Relaxed structures from a DFT study of interstitial O near the interface of SiO2 on 4H-SiC(1-100)

They can include metastable forms and reference structures, such as a clean host or a free molecule. Learned potentials proposed many of the starting structures, and made any amorphous part.

A periodic cell (C80H4O70Si112, charge +1, net moment 1 μB), relaxed in r2SCAN:
266
Lattice="12.3112 0 0 0 10.0772 0 -0.1149 0.7693 25.09" pbc="T T T"
C 4.616 7.185 0.135
Si 4.465 5.268 0.163
C 7.715 7.097 0.157
C 1.508 7.152 0.227
H 3.049 10.017 0.171
Si 10.918 5.068 0.348
Si 1.514 5.263 0.326
C 10.738 6.955 0.335
C 6.023 4.582 1.008
Si 6.133 2.692 1.106
Si 3.054 2.76 1.117
Si 3.068 7.754 1.126
Si 6.139 7.804 1.072
Si 0.037 2.603 1.179
C 9.427 4.405 1.204
C 0.093 4.494 1.224
C 3.042 4.654 1.197
Si 9.21 7.707 1.207
Si 12.3 7.727 1.175
C 3.067 9.617 1.194
C 9.216 9.597 1.181
C 12.263 9.591 1.19
C 6.182 9.667 1.15
Si 9.303 2.576 1.275
Si 1.525 0.165 2.049
Si 4.61 0.205 2.021
C 1.574 2.052 2.045
C 4.59 2.098 1.993
Si 10.764 0.12 2.111
Si 7.686 0.173 2.084
C 10.828 1.992 2.121
C 7.675 2.077 2.05
Si 6.123 5.217 2.841
C 6.161 7.115 2.844
Si 9.209 5.19 2.923
C -0.014 7.071 2.935
C 3.069 7.123 2.912
C 9.217 7.08 2.949
Si 0.006 5.172 2.969
Si 3.062 5.233 2.954
Si 1.542 2.684 3.827
Si 4.598 2.7 3.792
Si 7.676 2.691 3.818
C 4.612 4.592 3.795
C 7.655 4.581 3.778
C 10.754 4.559 3.821
Si 1.529 7.728 3.825
Si 4.613 7.744 3.786
Si 7.676 7.726 3.815
Si 10.765 7.702 3.846
C 1.52 9.612 3.825
C 4.614 9.631 3.799
C 7.686 9.612 3.841
Si 10.777 2.668 3.855
C 1.54 4.575 3.861
C 10.757 9.581 3.866
Si -0.01 0.161 4.732
Si 3.068 0.171 4.702
Si 6.142 0.177 4.707
Si 9.221 0.162 4.736
C 0.002 2.057 4.728
C 3.075 2.066 4.702
C 6.137 2.069 4.685
C 9.221 2.06 4.717
Si 1.524 5.208 5.628
Si 4.606 5.215 5.579
Si 7.669 5.212 5.575
Si 10.753 5.2 5.603
C 1.524 7.103 5.607
C 4.611 7.112 5.569
C 7.679 7.104 5.585
C 10.759 7.089 5.613
Si -0.015 2.69 6.496
Si 3.063 2.692 6.476
Si 6.141 2.692 6.458
Si 9.222 2.69 6.493
C -0.027 4.578 6.506
C 3.073 4.583 6.499
C 6.136 4.58 6.462
C 9.213 4.579 6.478
Si -0.018 7.724 6.508
Si 3.071 7.73 6.484
Si 6.145 7.734 6.474
Si 9.219 7.727 6.492
C -0.016 9.611 6.503
C 3.062 9.617 6.479
C 6.145 9.621 6.477
C 9.225 9.615 6.503
C 4.607 2.067 7.331
C 1.517 2.066 7.365
C 7.677 2.067 7.356
C 10.763 2.074 7.399
Si 1.522 10.249 7.38
Si 4.604 10.249 7.357
Si 7.683 10.251 7.374
Si 10.762 10.251 7.399
Si 6.133 5.215 8.235
C 6.154 7.107 8.242
Si -0.038 5.214 8.288
Si 3.067 5.213 8.286
Si 9.216 5.217 8.263
C -0.028 7.105 8.291
C 3.072 7.107 8.27
C 9.219 7.109 8.267
Si 1.501 2.688 9.133
Si 4.605 2.697 9.085
Si 7.673 2.699 9.125
C 7.665 4.586 9.102
Si 4.631 7.724 9.145
C 4.608 9.607 9.123
C 7.689 9.625 9.146
Si 10.763 2.703 9.188
C 1.501 4.578 9.154
C 4.621 4.586 9.171
C 10.734 4.593 9.214
Si 1.523 7.733 9.158
Si 7.684 7.739 9.153
Si 10.738 7.737 9.187
C 1.514 9.619 9.157
C 10.764 9.626 9.175
C 3.066 2.04 9.921
C 6.121 2.063 9.967
C 9.205 2.072 10.026
Si 3.072 10.22 10.012
Si 6.138 10.257 10
Si 9.226 10.264 10.05
C -0.005 2.088 10.11
Si -0.015 10.261 10.084
Si 7.651 5.232 10.85
Si 1.492 5.229 10.922
C 1.525 7.119 10.935
C 4.67 7.109 10.931
C 7.686 7.128 10.937
Si 4.653 5.216 10.987
Si 10.727 5.249 11.022
C 10.716 7.141 10.995
Si 3.046 2.697 11.618
Si 6.07 2.675 11.718
Si 9.222 2.679 11.795
C 3.041 4.584 11.75
C 9.119 4.558 11.79
Si 3.116 7.693 11.781
Si -0.024 7.756 11.814
Si 6.179 7.796 11.834
C 3.083 9.564 11.793
C 6.145 9.672 11.768
C 9.227 9.687 11.838
Si -0.007 2.75 11.926
C 6.212 4.546 11.867
C -0.039 4.642 11.929
Si 9.181 7.809 11.88
C -0.017 9.619 11.874
C 4.523 2.086 12.602
C 7.608 2.113 12.646
C 1.619 2.043 12.65
C 10.74 2.08 12.717
Si 1.569 10.216 12.677
Si 4.596 10.271 12.662
Si 7.659 10.32 12.681
Si 10.769 10.285 12.79
O 8.703 4.933 13.158
O 3.287 6.923 13.235
O 12.242 7.099 13.316
Si 7.15 4.454 13.537
Si 2.991 5.333 13.46
O 6.385 7.481 13.459
O 8.974 7.55 13.51
Si 0.08 5.5 13.62
H 10.673 2.47 13.743
O 7.332 2.832 13.885
O 2.125 2.507 13.952
Si 3.767 2.771 14.139
H 4.628 9.812 14.066
O 1.562 5.239 14.198
O 1.701 9.7 14.198
O 7.614 9.71 14.192
O 4.006 4.399 14.33
Si 7.654 8.079 14.338
O 10.823 9.829 14.358
O 11.366 5.072 14.786
O 6.641 5.112 14.885
O 4.2 2.088 15.509
O 2.775 7.761 15.735
Si 1.739 9.013 15.653
O 7.631 7.806 15.929
Si 11.173 9.425 15.894
O 0.219 8.534 15.969
Si 11.292 4.698 16.36
Si 6.078 5.184 16.402
O 10.959 3.117 16.474
O 5.048 6.438 16.453
O 9.932 8.687 16.581
O 2.257 10.151 16.694
O 11.479 0.636 16.801
Si 3.954 7.547 16.84
Si 4.162 2.861 16.937
O 5.446 3.815 16.985
O 10.078 5.501 17.043
O 2.906 3.869 17.09
O 0.405 4.949 17.128
O 4.577 9.049 17.129
Si 8.485 8.381 17.224
O 7.378 5.308 17.305
Si 11.642 2.052 17.485
O 0.879 2.444 17.731
Si 3.525 10.184 17.712
Si 1.483 3.945 17.835
O 7.755 9.688 17.905
O 4.128 1.596 17.956
Si 8.778 5.586 18.005
O 3.194 7.112 18.211
O 8.664 7.192 18.342
O 10.964 2.145 18.943
O 8.91 4.43 19.15
O 3.027 9.628 19.153
O 1.746 4.358 19.375
Si 7.965 10.282 19.434
Si 3.222 8.059 19.529
O 9.521 9.831 19.624
O 7.843 1.862 19.695
O 4.702 7.898 20.134
Si 8.498 3.305 20.275
O 11.622 8.178 20.363
O 6.913 9.45 20.399
Si 11.191 2.183 20.546
O 1.998 7.615 20.454
Si 10.597 9.395 20.743
Si 1.134 4.346 20.868
O 6.921 6.796 20.944
O 0.119 3.097 21.02
Si 6.049 8.171 20.96
O 11.441 0.666 21.079
O 9.811 2.826 21.106
O 0.317 5.743 21.076
Si 0.537 7.35 21.072
O 7.638 4.233 21.345
O 2.369 4.129 21.935
O 9.604 8.942 21.933
Si 7.582 5.736 21.98
O 9.041 6.392 22.392
O 5.531 8.347 22.488
O 0.582 7.895 22.587
Si 9.299 7.857 23.046
O 2.954 8.921 23.084
O 6.739 5.764 23.386
Si 2.687 4.48 23.477
Si 1.427 8.767 23.628
Si 4.497 8.913 23.575
O 4.003 5.434 23.746
O 0.815 10.289 23.692
O 4.983 10.48 23.727
O 10.53 0.787 23.889
O 7.672 0.908 23.856
O 1.403 5.378 23.924
O 7.992 8.354 23.933
H 10.841 5.398 24.037
O 10.585 8.032 24.032
Si 6.19 1.117 24.533
Si 12.012 1.003 24.563
Si 9.109 1.145 24.597
O 2.856 3.241 24.562
O 5.983 2.729 24.718
O -0.07 2.62 24.783
O 9.188 2.75 24.854
Si 7.134 6.058 24.933
O 8.535 5.293 25.073

A periodic cell (C80H4O70Si112, charge +2), relaxed in r2SCAN:
266
Lattice="12.3112 0 0 0 10.0772 0 -0.1149 0.7693 25.09" pbc="T T T"
C 7.723 7.097 0.139
C 4.62 7.185 0.131
Si 4.463 5.267 0.156
C 1.508 7.151 0.223
H 3.051 10.018 0.166
Si 10.921 5.06 0.335
Si 1.515 5.263 0.319
C 10.735 6.946 0.322
C 6.023 4.583 1.006
Si 6.133 2.693 1.101
Si 3.054 2.76 1.111
Si 3.068 7.756 1.124
Si 6.137 7.808 1.074
C 6.185 9.669 1.145
Si 0.039 2.602 1.175
C 9.425 4.408 1.201
C 0.094 4.494 1.221
C 3.042 4.654 1.196
Si -0.006 7.732 1.175
Si 9.21 7.72 1.21
C 3.068 9.619 1.19
C 9.218 9.602 1.176
C 12.263 9.592 1.186
Si 9.304 2.575 1.27
Si 1.526 0.166 2.045
Si 4.61 0.207 2.017
C 1.576 2.053 2.043
C 4.592 2.1 1.991
C 7.677 2.081 2.047
Si 10.765 0.123 2.108
Si 7.687 0.177 2.081
C 10.828 1.994 2.118
Si 6.123 5.218 2.836
C 6.162 7.118 2.842
Si 9.21 5.193 2.92
C 3.069 7.125 2.91
C 9.216 7.082 2.945
C 12.295 7.072 2.932
Si 0.005 5.172 2.965
Si 3.062 5.235 2.95
Si 1.542 2.686 3.823
Si 4.598 2.703 3.788
Si 7.676 2.694 3.815
C 4.613 4.594 3.794
C 7.656 4.584 3.776
C 10.754 4.561 3.819
Si 1.529 7.731 3.824
Si 4.612 7.748 3.785
Si 7.674 7.732 3.816
Si 10.766 7.706 3.847
C 1.52 9.614 3.822
C 4.615 9.634 3.796
C 7.687 9.615 3.838
Si 10.777 2.67 3.851
C 1.54 4.576 3.859
C 10.757 9.584 3.864
Si -0.01 0.163 4.732
Si 3.068 0.174 4.701
Si 6.141 0.181 4.706
Si 9.221 0.166 4.735
C 0.002 2.059 4.727
C 3.075 2.068 4.701
C 6.137 2.073 4.684
C 9.221 2.063 4.716
Si 1.523 5.211 5.625
Si 4.606 5.218 5.576
Si 7.669 5.216 5.572
Si 10.752 5.203 5.6
C 1.523 7.105 5.606
C 4.611 7.115 5.568
C 7.679 7.107 5.584
C 10.759 7.091 5.612
Si -0.015 2.692 6.493
Si 3.062 2.696 6.473
Si 6.141 2.696 6.456
Si 9.221 2.693 6.49
C -0.028 4.58 6.505
C 3.073 4.585 6.497
C 6.136 4.583 6.462
C 9.213 4.581 6.478
Si -0.019 7.728 6.508
Si 3.07 7.733 6.484
Si 6.143 7.738 6.474
Si 9.219 7.731 6.493
C -0.016 9.614 6.502
C 3.063 9.62 6.478
C 6.146 9.625 6.477
C 9.225 9.618 6.503
C 4.607 2.07 7.332
C 1.517 2.068 7.365
C 7.678 2.071 7.356
C 10.764 2.076 7.399
Si 1.521 10.251 7.381
Si 4.603 10.252 7.358
Si 7.683 10.255 7.374
Si 10.762 10.254 7.4
Si 6.133 5.22 8.233
C 6.154 7.111 8.243
Si -0.038 5.217 8.286
Si 3.066 5.216 8.284
Si 9.215 5.221 8.26
C -0.029 7.108 8.291
C 3.071 7.11 8.27
C 9.218 7.112 8.268
Si 1.501 2.692 9.132
Si 4.603 2.702 9.084
Si 7.673 2.703 9.123
C 7.666 4.589 9.106
Si 4.63 7.728 9.147
C 4.609 9.611 9.124
C 7.69 9.629 9.147
Si 10.764 2.706 9.184
C 1.501 4.58 9.155
C 4.621 4.589 9.172
C 10.733 4.595 9.215
Si 1.522 7.736 9.161
Si 7.683 7.744 9.155
Si 10.738 7.739 9.189
C 1.514 9.622 9.158
C 10.764 9.627 9.176
C 3.066 2.042 9.924
C 6.123 2.067 9.969
C 9.206 2.073 10.027
Si 3.071 10.223 10.016
Si 6.138 10.26 10.004
C -0.004 2.089 10.112
Si -0.016 10.261 10.088
Si 9.226 10.264 10.053
Si 7.65 5.24 10.85
Si 1.49 5.232 10.923
C 1.524 7.121 10.937
C 4.67 7.114 10.933
C 7.685 7.132 10.938
Si 4.65 5.222 10.988
Si 10.727 5.252 11.02
C 10.714 7.14 10.995
Si 3.045 2.705 11.62
Si 6.064 2.683 11.715
Si 9.229 2.682 11.789
C 3.04 4.588 11.753
C 9.114 4.557 11.799
Si 3.112 7.696 11.786
Si -0.026 7.755 11.819
Si 6.178 7.799 11.839
C 3.083 9.569 11.795
C 6.144 9.678 11.771
C 9.228 9.687 11.841
Si -0.01 2.752 11.924
C 6.214 4.549 11.869
C -0.041 4.641 11.932
Si 9.179 7.809 11.885
C -0.017 9.618 11.876
C 4.523 2.091 12.605
C 1.625 2.041 12.663
C 7.606 2.113 12.66
C 10.739 2.075 12.724
Si 1.564 10.21 12.689
Si 4.595 10.275 12.669
Si 7.661 10.316 12.693
Si 10.769 10.28 12.802
O 8.707 4.931 13.162
O 3.285 6.927 13.238
O 12.239 7.097 13.318
Si 7.149 4.465 13.543
Si 2.989 5.339 13.467
O 6.385 7.479 13.46
O 8.972 7.547 13.511
Si 0.075 5.499 13.629
H 10.674 2.47 13.749
O 7.345 2.834 13.88
O 2.124 2.501 13.956
Si 3.768 2.776 14.149
H 4.627 9.818 14.073
O 1.559 5.235 14.198
O 1.704 9.686 14.201
O 7.615 9.705 14.198
O 4.005 4.403 14.331
Si 7.653 8.073 14.348
O 10.824 9.822 14.364
O 11.36 5.069 14.788
O 6.629 5.108 14.887
O 4.209 2.089 15.511
O 2.777 7.751 15.742
Si 1.741 9.003 15.664
O 7.629 7.797 15.933
Si 11.173 9.418 15.905
O 0.22 8.528 15.973
Si 11.295 4.694 16.367
Si 6.082 5.179 16.414
O 10.959 3.113 16.474
O 5.051 6.431 16.465
O 9.93 8.677 16.581
O 2.262 10.147 16.693
O 11.476 0.63 16.806
Si 4.169 2.854 16.947
Si 3.955 7.539 16.851
O 5.453 3.808 16.993
O 2.912 3.86 17.091
O 0.415 4.944 17.12
O 10.091 5.502 17.057
O 4.578 9.04 17.137
Si 8.483 8.374 17.23
O 7.395 5.296 17.293
Si 11.642 2.049 17.487
O 0.881 2.438 17.727
Si 3.526 10.177 17.719
Si 1.487 3.938 17.834
O 7.752 9.683 17.903
O 4.133 1.586 17.959
Si 8.785 5.582 18.011
O 3.192 7.104 18.22
O 8.659 7.187 18.348
O 10.964 2.147 18.944
O 8.912 4.427 19.157
O 3.021 9.622 19.156
O 1.742 4.353 19.373
Si 7.964 10.279 19.43
Si 3.217 8.054 19.536
O 9.521 9.828 19.617
O 7.843 1.857 19.693
O 4.697 7.897 20.144
Si 8.499 3.297 20.274
O 11.62 8.171 20.36
O 6.916 9.445 20.398
Si 11.191 2.18 20.547
O 1.996 7.611 20.465
Si 10.599 9.394 20.732
Si 1.131 4.341 20.866
O 6.919 6.791 20.94
O 0.118 3.093 21.027
Si 6.05 8.168 20.956
O 11.443 0.661 21.077
O 9.809 2.817 21.11
O 0.314 5.737 21.08
Si 0.532 7.344 21.071
O 7.634 4.223 21.346
O 2.37 4.125 21.931
O 9.606 8.942 21.927
Si 7.576 5.726 21.97
O 9.036 6.385 22.391
O 5.544 8.346 22.492
O 0.569 7.893 22.59
Si 9.294 7.853 23.027
O 2.956 8.913 23.08
O 6.737 5.757 23.381
Si 2.688 4.477 23.469
Si 1.427 8.766 23.617
Si 4.5 8.914 23.565
O 4.002 5.434 23.743
O 0.82 10.289 23.691
O 4.98 10.482 23.726
O 10.532 0.786 23.885
O 7.672 0.907 23.851
O 1.403 5.374 23.921
O 7.996 8.358 23.933
H 10.842 5.389 24.025
O 10.566 8.036 24.037
Si 6.19 1.119 24.524
Si 12.015 1.004 24.554
Si 9.11 1.149 24.587
O 2.858 3.241 24.559
O 5.985 2.731 24.715
O -0.069 2.62 24.78
O 9.188 2.753 24.848
Si 7.129 6.055 24.923
O 8.535 5.3 25.076

A periodic cell (C80H4O70Si112, charge -2), relaxed in r2SCAN:
266
Lattice="12.3112 0 0 0 10.0772 0 -0.1149 0.7693 25.09" pbc="T T T"
Si 10.8 5.026 0.249
Si 7.627 5.184 0.212
Si 4.54 5.282 0.186
C 7.751 7.08 0.21
C 4.606 7.199 0.166
H 3.036 10.041 0.175
Si 1.497 5.305 0.346
C 1.504 7.184 0.254
C 10.745 7.034 0.412
Si 12.156 2.724 0.954
Si 9.374 2.773 1.009
C 6.074 4.576 1.048
Si 6.135 2.679 1.135
Si 3.015 2.783 1.132
C 9.118 4.621 1.129
Si 3.053 7.78 1.134
Si 6.169 7.791 1.053
C 0.063 4.626 1.222
C 3.061 4.683 1.189
Si 9.227 7.743 1.21
Si 12.269 7.744 1.198
C 3.038 9.646 1.201
C 9.181 9.627 1.186
C 12.234 9.61 1.2
C 6.161 9.665 1.169
Si 1.478 0.241 2.015
Si 4.591 0.222 2.016
C 1.496 2.121 1.996
C 4.56 2.113 2.004
C 7.67 2.116 2.048
Si 7.676 0.237 2.075
Si 10.72 0.179 2.081
C 10.753 2.03 2.082
Si -0.014 5.224 2.943
Si 6.119 5.218 2.865
Si 9.181 5.222 2.886
Si 3.048 5.257 2.945
C 6.15 7.123 2.856
C 3.055 7.15 2.925
C 9.206 7.116 2.973
C 12.289 7.119 2.976
Si 1.501 2.716 3.766
Si 4.576 2.717 3.785
Si 7.666 2.712 3.782
Si 10.741 2.695 3.791
C 4.591 4.61 3.809
C 7.649 4.604 3.804
C 10.731 4.592 3.805
Si 10.747 7.741 3.837
Si 1.511 7.769 3.82
Si 4.606 7.764 3.774
Si 7.668 7.75 3.804
C 7.667 9.636 3.844
C 1.501 9.654 3.816
C 4.595 9.65 3.807
C 1.521 4.609 3.855
C 10.733 9.618 3.859
Si 3.043 0.202 4.682
Si 6.128 0.203 4.693
Si 9.204 0.194 4.717
Si 12.277 0.197 4.703
C 3.04 2.095 4.692
C 6.119 2.093 4.69
C 9.202 2.088 4.716
C 12.281 2.091 4.705
Si 1.509 5.233 5.607
Si 4.591 5.234 5.574
Si 7.66 5.231 5.569
Si 10.736 5.223 5.573
C 1.514 7.131 5.616
C 4.598 7.133 5.576
C 7.665 7.127 5.595
C 10.745 7.116 5.62
Si 6.125 2.712 6.443
Si 3.04 2.713 6.452
Si 9.207 2.711 6.471
Si 12.275 2.713 6.462
C 3.055 4.605 6.501
C 6.121 4.6 6.468
C 9.203 4.601 6.482
C 12.268 4.603 6.498
Si 9.206 7.749 6.481
Si 12.278 7.749 6.493
Si 3.058 7.752 6.474
Si 6.134 7.754 6.465
C 3.046 9.641 6.478
C 6.129 9.641 6.481
C 9.211 9.638 6.504
C 12.278 9.637 6.497
C 4.586 2.087 7.327
Si 4.587 10.269 7.343
C 1.494 2.087 7.357
C 7.663 2.087 7.355
C 10.749 2.096 7.396
Si 1.503 10.27 7.362
Si 7.67 10.271 7.36
Si 10.749 10.274 7.383
Si 6.122 5.231 8.225
C 6.142 7.124 8.248
Si 3.054 5.229 8.274
Si 9.207 5.233 8.25
Si 12.26 5.231 8.27
C -0.039 7.125 8.293
C 3.061 7.125 8.275
C 9.208 7.127 8.273
Si 1.485 2.704 9.117
Si 4.591 2.711 9.07
Si 7.662 2.713 9.111
C 7.655 4.601 9.1
Si 1.512 7.749 9.148
Si 4.62 7.739 9.137
Si 7.674 7.754 9.146
C 4.594 9.623 9.123
C 7.678 9.639 9.147
Si 10.749 2.719 9.175
C 1.487 4.595 9.152
C 4.608 4.6 9.172
C 10.726 4.611 9.213
Si 10.729 7.754 9.177
C 1.499 9.636 9.156
C 10.754 9.644 9.177
C 3.05 2.054 9.915
C 6.108 2.076 9.96
C 9.194 2.085 10.024
Si 3.058 10.233 10.001
Si 6.127 10.269 9.988
Si 9.214 10.279 10.04
C -0.016 2.104 10.111
Si -0.025 10.276 10.077
Si 7.647 5.24 10.84
Si 1.481 5.24 10.913
C 1.516 7.131 10.937
C 4.663 7.119 10.934
C 7.679 7.138 10.942
Si 4.646 5.225 10.975
Si 10.716 5.262 11.013
C 10.71 7.155 10.998
Si 3.033 2.704 11.607
Si 6.066 2.681 11.706
C 3.031 4.592 11.748
Si 9.207 2.691 11.789
C 9.12 4.567 11.777
Si 3.108 7.701 11.774
Si -0.032 7.767 11.81
Si 6.172 7.806 11.831
C 3.072 9.573 11.795
C 6.136 9.681 11.764
C 9.219 9.698 11.84
Si -0.018 2.757 11.922
C 6.205 4.554 11.859
C -0.049 4.653 11.933
Si 9.174 7.821 11.875
C -0.022 9.63 11.885
C 4.514 2.095 12.591
C 7.601 2.122 12.631
Si 4.589 10.281 12.649
C 1.61 2.052 12.651
C 10.732 2.091 12.719
Si 1.566 10.225 12.685
Si 7.647 10.334 12.67
Si 10.759 10.294 12.789
O 8.696 4.948 13.154
O 3.277 6.931 13.236
O 12.237 7.109 13.319
Si 2.986 5.338 13.448
Si 7.15 4.452 13.517
O 6.38 7.504 13.467
O 8.972 7.57 13.514
Si 0.079 5.509 13.615
H 10.663 2.483 13.743
O 7.307 2.84 13.889
O 2.122 2.52 13.956
Si 3.766 2.777 14.121
H 4.623 9.829 14.056
O 1.561 5.25 14.199
O 1.719 9.718 14.221
O 7.608 9.729 14.192
O 4 4.406 14.329
Si 7.654 8.099 14.338
O 10.819 9.828 14.367
O 11.387 5.096 14.816
O 6.635 5.125 14.86
O 4.211 2.08 15.486
O 2.795 7.742 15.746
Si 1.76 9 15.663
O 7.648 7.822 15.935
Si 11.185 9.41 15.893
O 0.235 8.518 15.964
Si 11.341 4.685 16.38
Si 6.113 5.165 16.384
O 11.023 3.099 16.462
O 5.08 6.415 16.466
O 9.956 8.671 16.606
O 2.281 10.101 16.747
O 11.518 0.618 16.796
Si 3.987 7.531 16.84
Si 4.198 2.841 16.916
O 5.487 3.789 16.965
O 2.954 3.859 17.078
O 0.456 4.929 17.15
O 10.134 5.459 17.105
O 4.624 9.032 17.095
Si 8.504 8.355 17.25
O 7.435 5.266 17.256
Si 11.7 2.033 17.48
O 0.942 2.419 17.708
Si 3.583 10.15 17.727
Si 1.541 3.922 17.847
O 4.17 1.575 17.934
Si 8.802 5.53 18.028
O 7.78 9.643 17.969
O 3.25 7.109 18.222
O 8.67 7.141 18.348
O 11.038 2.138 18.936
O 8.891 4.354 19.152
O 3.175 9.595 19.192
O 1.845 4.311 19.377
Si 8.024 10.196 19.521
Si 3.326 8.014 19.575
O 9.595 9.775 19.627
O 7.898 1.782 19.795
O 4.812 7.783 20.144
Si 8.564 3.251 20.342
O 11.693 8.148 20.353
Si 11.291 2.152 20.546
O 2.067 7.6 20.463
O 7.007 9.306 20.468
Si 10.671 9.36 20.769
Si 1.227 4.325 20.883
O 0.23 3.057 20.996
O 0.379 5.708 21.008
O 11.541 10.708 21.037
O 9.92 2.796 21.101
Si 0.597 7.313 21.081
Si 6.103 8.06 21.089
O 6.907 6.658 21.232
O 7.782 4.188 21.436
O 2.451 4.162 21.95
O 9.677 8.973 21.961
Si 7.801 5.66 22.182
O 9.235 6.45 22.298
O 5.476 8.35 22.533
O 0.611 7.805 22.594
Si 9.399 7.881 23.108
O 2.918 8.906 23.094
Si 2.761 4.523 23.514
Si 4.448 8.918 23.631
O 0.709 10.204 23.63
O 4.104 5.454 23.744
O 7.318 5.479 23.719
Si 1.391 8.728 23.659
O 4.911 10.489 23.748
O 7.586 0.739 23.827
O 10.476 0.956 23.921
O 1.473 5.421 23.927
H 10.885 6.02 23.892
O 7.983 8.179 23.888
O 10.616 8.257 24.108
Si 12.001 0.986 24.563
Si 6.148 1.095 24.553
Si 8.998 1.139 24.597
O 2.922 3.275 24.564
O 0.207 2.502 24.734
O 5.929 2.702 24.739
O 8.714 2.707 24.788
O 10.681 4.043 25.039
